formula; symmetry; method; result
Ti2MnRh3; Cmmm; DFT-r2SCAN; "Mn quadrupolar coupling constant CQ (absolute value) 6.61 MHz; highest ν_NQR(Mn) 1.98 MHz"
RbK2TcO4; I-42m; DFT-r2SCAN; "K quadrupolar coupling constant CQ (absolute value) 2.92 MHz; highest ν_NQR(K) 1.46 MHz; electric field gradient (EFG) Vzz at technetium nuclei 6.10 ×10²¹ V/m²; Tc quadrupolar asymmetry parameter ηQ 0.00; Tc quadrupolar coupling constant CQ (absolute value) 19.0 MHz; highest ν_NQR(Tc) 3.17 MHz"
Na2CuCrF7; Pnma; r²SCAN+U; "Cr quadrupolar coupling constant CQ (absolute value) 5.07 MHz; highest ν_NQR(Cr) 2.60 MHz"
Na5GdMo4O16; I41/a; DFT-r2SCAN; "Mo quadrupolar coupling constant CQ (absolute value) 3.51 MHz; highest ν_NQR(Mo) 1.05 MHz"
BaSrPb; Pnma; DFT-r2SCAN; "Sr quadrupolar coupling constant CQ (absolute value) 12.3 MHz; highest ν_NQR(Sr) 2.05 MHz; electric field gradient (EFG) Vzz at lead nuclei 3.74 ×10²¹ V/m²; Pb quadrupolar asymmetry parameter ηQ 0.99"
CuCrHfS4; Cm; DFT-r2SCAN; "Cr quadrupolar coupling constant CQ (absolute value) 6.90 MHz; highest ν_NQR(Cr) 3.51 MHz; electric field gradient (EFG) Vzz at hafnium nuclei 6.99 ×10²¹ V/m²; Hf quadrupolar asymmetry parameter ηQ 0.61; Hf quadrupolar coupling constant CQ (absolute value) 569 MHz; highest ν_NQR(Hf) 117 MHz"
SrScIn2; Pmma; DFT-r2SCAN; "Sc quadrupolar coupling constant CQ (absolute value) 13.9 MHz; highest ν_NQR(Sc) 2.97 MHz; electric field gradient (EFG) Vzz at indium nuclei -4.40 ×10²¹ V/m²; In quadrupolar asymmetry parameter ηQ 0.20; In quadrupolar coupling constant CQ (absolute value) 82.2 MHz; highest ν_NQR(In) 13.6 MHz"
Sr4NiO6; R-3c; r²SCAN+U; "O quadrupolar coupling constant CQ (absolute value) 8.01 MHz; highest ν_NQR(O) 2.39 MHz"
BiRuS; P21/c; DFT-r2SCAN; "Ru quadrupolar coupling constant CQ (absolute value) 67.2 MHz; highest ν_NQR(Ru) 20.0 MHz; electric field gradient (EFG) Vzz at sulfur nuclei -2.51 ×10²¹ V/m²; S quadrupolar asymmetry parameter ηQ 0.98; S quadrupolar coupling constant CQ (absolute value) 4.20 MHz; highest ν_NQR(S) 2.42 MHz"
ZrMnSb2; P-3m1; DFT-r2SCAN; "Mn quadrupolar coupling constant CQ (absolute value) 23.0 MHz; highest ν_NQR(Mn) 6.91 MHz; electric field gradient (EFG) Vzz at antimony nuclei 1.84 ×10²¹ V/m²; Sb quadrupolar asymmetry parameter ηQ 0.00; Sb quadrupolar coupling constant CQ (absolute value) 24.1 MHz; highest ν_NQR(Sb) 7.24 MHz"
Cs2GdYO4; P-3m1; DFT-r2SCAN; "Gd quadrupolar coupling constant CQ (absolute value) 611 MHz; highest ν_NQR(Gd) 306 MHz; electric field gradient (EFG) Vzz at yttrium nuclei 10.6 ×10²¹ V/m²; Y quadrupolar asymmetry parameter ηQ 0.00"
C4HF3N2O; P21/c; r²SCAN+rVV10; "O quadrupolar coupling constant CQ (absolute value) 7.70 MHz; highest ν_NQR(O) 2.10 MHz"
Mg3MnCo2; Fd-3m; DFT-r2SCAN; "Mn quadrupolar coupling constant CQ (absolute value) 29.4 MHz; highest ν_NQR(Mn) 8.83 MHz; electric field gradient (EFG) Vzz at cobalt nuclei 3.25 ×10²¹ V/m²; Co quadrupolar asymmetry parameter ηQ 0.96; Co quadrupolar coupling constant CQ (absolute value) 33.0 MHz; highest ν_NQR(Co) 6.37 MHz"
Zr3Nb2Sn3; P63/mcm; DFT-r2SCAN; "Nb quadrupolar coupling constant CQ (absolute value) 52.4 MHz; highest ν_NQR(Nb) 8.73 MHz; electric field gradient (EFG) Vzz at tin nuclei 10.3 ×10²¹ V/m²; Sn quadrupolar asymmetry parameter ηQ 0.63"
CoNiRh; P21/m; DFT-r2SCAN; "Ni quadrupolar coupling constant CQ (absolute value) 4.70 MHz; highest ν_NQR(Ni) 2.52 MHz; electric field gradient (EFG) Vzz at rhodium nuclei 1.93 ×10²¹ V/m²; Rh quadrupolar asymmetry parameter ηQ 0.34"
Ti3Cu2Zn; P2/m; DFT-r2SCAN; "Zn quadrupolar coupling constant CQ (absolute value) 11.6 MHz; highest ν_NQR(Zn) 3.12 MHz"
Hf6InGa; P4/mmm; DFT-r2SCAN; "Ga quadrupolar coupling constant CQ (absolute value) 2.46 MHz; highest ν_NQR(Ga) 1.23 MHz"
RbBaInAs2; C2/m; r²SCAN+rVV10; "Ba quadrupolar coupling constant CQ (absolute value) 77.3 MHz; highest ν_NQR(Ba) 38.9 MHz; electric field gradient (EFG) Vzz at indium nuclei -5.67 ×10²¹ V/m²; In quadrupolar asymmetry parameter ηQ 0.16; In quadrupolar coupling constant CQ (absolute value) 106 MHz; highest ν_NQR(In) 17.6 MHz"
Ba2LaAl2As4; C2/m; r²SCAN+rVV10; "La quadrupolar coupling constant CQ (absolute value) 61.8 MHz; highest ν_NQR(La) 13.2 MHz; electric field gradient (EFG) Vzz at aluminum nuclei -1.61 ×10²¹ V/m²; Al quadrupolar asymmetry parameter ηQ 0.13; Al quadrupolar coupling constant CQ (absolute value) 5.71 MHz; highest ν_NQR(Al) 1.71 MHz"
Ta2NiIr; P4/mmm; DFT-r2SCAN; "Ni quadrupolar coupling constant CQ (absolute value) 15.3 MHz; highest ν_NQR(Ni) 7.66 MHz"
MgVZn6; P4/mmm; DFT-r2SCAN; "V quadrupolar coupling constant CQ (absolute value) 2.71 MHz; highest ν_NQR(V) 0.522 MHz"
KNa2Sn2Cl7; Imm2; r²SCAN+rVV10; "Na quadrupolar coupling constant CQ (absolute value) 0.672 MHz; highest ν_NQR(Na) 0.348 MHz; electric field gradient (EFG) Vzz at tin nuclei -8.14 ×10²¹ V/m²; Sn quadrupolar asymmetry parameter ηQ 0.02"
BaTiS3; Cc; DFT-r2SCAN; "Ti quadrupolar coupling constant CQ (absolute value) 16.1 MHz; highest ν_NQR(Ti) 3.20 MHz"
C14H14B2N2NiO8S4; P-1; r²SCAN+rVV10; "Ni quadrupolar coupling constant CQ (absolute value) 61.2 MHz; highest ν_NQR(Ni) 30.6 MHz; electric field gradient (EFG) Vzz at boron nuclei 2.95 ×10²¹ V/m²; B quadrupolar asymmetry parameter ηQ 0.28; B quadrupolar coupling constant CQ (absolute value) 2.90 MHz; highest ν_NQR(B) 1.47 MHz"
Na2LaTcN4; Pmn21; DFT-r2SCAN; "La quadrupolar coupling constant CQ (absolute value) 27.0 MHz; highest ν_NQR(La) 5.48 MHz; electric field gradient (EFG) Vzz at technetium nuclei 6.21 ×10²¹ V/m²; Tc quadrupolar asymmetry parameter ηQ 0.63; Tc quadrupolar coupling constant CQ (absolute value) 19.4 MHz; highest ν_NQR(Tc) 3.12 MHz"
Mn2Co4GaAl; P4/mmm; DFT-r2SCAN; "Ga quadrupolar coupling constant CQ (absolute value) 0.736 MHz; highest ν_NQR(Ga) 0.368 MHz; electric field gradient (EFG) Vzz at aluminum nuclei -0.05 ×10²¹ V/m²; Al quadrupolar asymmetry parameter ηQ 0.00; Al quadrupolar coupling constant CQ (absolute value) 0.173 MHz; highest ν_NQR(Al) 0.052 MHz"
La2Ni4InSn3; P-4m2; DFT-r2SCAN; "In quadrupolar coupling constant CQ (absolute value) 118 MHz; highest ν_NQR(In) 19.7 MHz"
La4AgSnO; Cmcm; DFT-r2SCAN; "O quadrupolar coupling constant CQ (absolute value) 2.43 MHz; highest ν_NQR(O) 0.730 MHz"
BaB2TeO6; R-3; DFT-r2SCAN; "B quadrupolar coupling constant CQ (absolute value) 2.55 MHz; highest ν_NQR(B) 1.27 MHz; electric field gradient (EFG) Vzz at tellurium nuclei 4.46 ×10²¹ V/m²; Te quadrupolar asymmetry parameter ηQ 0.00; electric field gradient (EFG) Vzz at oxygen nuclei 7.31 ×10²¹ V/m²; O quadrupolar asymmetry parameter ηQ 1"
LaScMg6; P4/mmm; DFT-r2SCAN; "Sc quadrupolar coupling constant CQ (absolute value) 13.3 MHz; highest ν_NQR(Sc) 2.85 MHz"
Ba2Pd2Ga; C2/c; DFT-r2SCAN; "Pd quadrupolar coupling constant CQ (absolute value) 193 MHz; highest ν_NQR(Pd) 56.3 MHz; electric field gradient (EFG) Vzz at gallium nuclei -2.66 ×10²¹ V/m²; Ga quadrupolar asymmetry parameter ηQ 0.30; Ga quadrupolar coupling constant CQ (absolute value) 11.0 MHz; highest ν_NQR(Ga) 5.59 MHz"
Ba2InAl; Imm2; DFT-r2SCAN; "Al quadrupolar coupling constant CQ (absolute value) 5.11 MHz; highest ν_NQR(Al) 1.53 MHz"